First-principles data

* (312̄) monoclinic La₂Ag₃Zn surface [No. 8]: r2SCAN surface energy 0.87 J/m2
* Ti3GaC [Cmcm], (021) surface: r2SCAN surface energy 2.39 J/m2
* (101̄0) rhombohedral Nb₃Mo₃AlSn surface [No. 146]: r2SCAN surface energy 2.47 J/m2
* kotoite (magnesium orthoborate), (011) surface: r2SCAN surface energy 0.92 J/m2
* (041) orthorhombic Nd₃Rh₃Si surface [No. 63]: r2SCAN surface energy 1.17 J/m2
* (110) tetragonal Ag₂AlBS₄ surface [No. 82]: r2SCAN surface energy 0.69 J/m2
* Ti2InN [P63/mmc], (10-11) surface: r2SCAN surface energy 1.69 J/m2
* (116) tetragonal ordered In₀.₅Al₀.₅Bi surface [No. 122]: r2SCAN surface energy 0.45 J/m2
* (101̄2) trigonal Li₂CoO₂F surface [No. 164], spin-unpolarized: r²SCAN+U surface energy 1.48 J/m2
* (221) tetragonal Ta₄BeAl surface [No. 124]: r2SCAN surface energy 3.02 J/m2
* (331) cubic ordered Mg₀.₇₅Cd₀.₂₅Te surface [No. 215]: r2SCAN surface energy 0.45 J/m2
* Fe8Ni [I4/mmm], (110) surface: r2SCAN surface energy 2.46 J/m2